First-principles data

According to r2SCAN with HSE06 band edges + a polaron self-interaction correction, boron replacing carbon in 3C-silicon carbide (remark: may be too deep; this method missed its lab check) has a transition level above valence band (0/-1) of 0.79 eV and a transition level below conduction band (0/-1) of 1.44 eV. Experiment gives SiC (3C, F-43m) a defect level above the valence band of 0.735 eV (for B, deep acceptor, C site, photoluminescence) and a defect level above the valence band of 0.7 eV (for B, acceptor).